Simulation summary

When tetragonal Co4WTi5 (#123) is calculated with PET-OMat-S (machine-learned potential), the ΔEf is -0.31 eV/atom. We ran DFT (LDA) on cubic Cu7Ru (#225) and found that its density of states within about 0.2 eV of the Fermi energy is 0.657 states/eV per atom. When tetragonal ReCrO6 (#123) is calculated with DFT (r2SCAN), the volume is 12.6 Å3/atom. We ran optB88-vdW on triclinic SnCrRbSe4 (#1) and found that its maximum atom-resolved spin moment is 3.097 Bohr magnetons.